Simulation summary

Within PBEsol+D3, Na<sub>3</sub>Cu<sub>3</sub>P<sub>2</sub>Se<sub>2</sub>S<sub>6</sub> [P1, #1] (remark: doubtful) is found to have a directionally averaged hole effective mass (harmonic mean) of 1.048 m₀.
Within r2SCAN, Sr8BiSb2AsBr4 [Pm] is found to have a directionally averaged hole effective mass (harmonic mean) of 0.593 m₀ and a formation energy referenced to the P21/m phases of Sr<sub>4</sub>SbAsBr<sub>2</sub> and Sr<sub>4</sub>BiSbBr<sub>2</sub> of 3.694 meV/atom.